Computed values

According to r²SCAN+U, RbCr₂F₆ in P2₁2₁2₁, No. 19 has a maximum atomic magnetic moment μ_max of 3.10 Bohr magnetons, a saturation magnetisation μ_0M_s of 0.00 T and an energy by which FM order is favored over the best competing order of -2.3 meV per magnetic atom.
At the HSEsol level, RbAgHgTe₂ in I4̄m2, No. 119 shows a net spin moment of 0.0 μ_B/atom.
At the a test of r²SCAN+rVV10's magnetic order (no splitting calculated) level, copper hydroxyfluoride (Cu(OH)F) in P2₁/c, No. 14 shows an average altermagnetic spin splitting (HSE06) of 0.000 eV.
According to r2SCAN, Na₄Bi₂O₅ in P3̄m1, No. 164 has a net spin moment of 0.0 μ_B/atom.
At the r²SCAN+rVV10 level, CaBiO₂I in P2₁/m, No. 11 shows a density of 5.98 g/cm³, an energy relative to competing phases of 19 meV per atom and a cohesive energy per atom of 4.41 eV atom⁻¹.
According to r²SCANh, LiCuMgS₂ in P2₁/m, No. 11 has a net spin moment of 0.0 μ_B/atom.
According to r2SCAN, CsP₂O₄N in Cm, No. 8 has a net spin moment of 0.0 μ_B/atom.
According to r2SCAN, La₂NiPtGe₆ in P4mm, No. 99 has a density of 8.21 g/cm³, an energy relative to competing phases of 16 meV per atom, a cohesive energy per atom of 4.86 eV atom⁻¹ and an electronic density of states at the Fermi level N(EF) of 0.24 per eV per atom.
According to r²SCAN+rVV10, Ba2AgIO6 in Fm-3m has a density of 6.73 g/cm³, an energy relative to competing phases of -21 meV per atom and a cohesive energy per atom of 4.35 eV atom⁻¹.
At the r2SCAN level, ScPtZn2 in Pmmn shows a net spin moment of 0.0 μ_B/atom.
According to PBEsol, RbSbO₂ in C2/c, No. 15 has a net spin moment of 0.0 μ_B/atom.
According to r2SCAN, vanadium dioxide(M1) in P2₁/c, No. 14 has a maximum atomic magnetic moment μ_max of 0.86 Bohr magnetons, a saturation magnetisation μ_0M_s of 0.40 T, a magnitude of the spin polarization at the Fermi level of 100 % and an energy by which FM order is favored over the best competing order of 49 meV per magnetic atom.
According to r²SCAN+rVV10, NaNbS₂ in P6̄m2, No. 187 has a calculated band gap Eg of 0.7 eV.
At the r2SCAN level, CaFe2O4 in R-3m shows a net spin moment of 0.0 μ_B/atom.
At the r²SCAN+U fit to orders, mean field level, MnTcO₃ in R3c, No. 161 (transition: Néel) shows a molecular-field Néel point (fit to ordered spin states) of 657 K.
According to r²SCAN+rVV10, LiF·2H₂O in P4₁2₁2, No. 92 has a cell volume per atom of 9 A^3/atom.
According to r2SCAN, Sc3Fe4AlGe in I212121 has a net spin moment of 0.8 μ_B/atom.
According to r2SCAN, Mg₂GaSi₂N₅ in P2₁, No. 4 has a cell volume per atom of 11 A^3/atom.
In the lab, FeVO4 (P-1) shows an optical gap of 2.1 eV. At the HSE06 level, ferric vanadate (FeVO₄) in Pnc2, No. 30 shows a calculated min. direct gap of 3.02 eV.
According to r2SCAN, KMn₂CuAs₂ in I4₁md, No. 109 has an E_f of -0.5 eV atom⁻¹.
At the r2SCAN level, NaPrPt₂ in Fm3̄m, No. 225 shows a density of 10.92 g/cm³ and an electronic density of states at the Fermi level N(EF) of 0.159 per eV per atom.
According to r2SCAN, CoPt₂Se₄ in C2/m, No. 12 has a net spin moment of 0.0 μ_B/atom.
At the r²SCAN+D4 level, Bi4GeTe7 in P-3m1 shows a net spin moment of 0.0 μ_B/atom.
According to HSE06, SrTe₂ in I4/mcm, No. 140 has a calculated min. direct gap of 2.07 eV.